DFT results

When unstrained KCrS2 (R-3m) is measured, the ordered moment is 3.04 μB (for Cr, powder neutron diffraction). PBEsol+U predicts that KCrS2 (R-3m) (-3.6% biaxial strain in the (0001) plane) has a largest spin moment on one atom of 3.044 μB.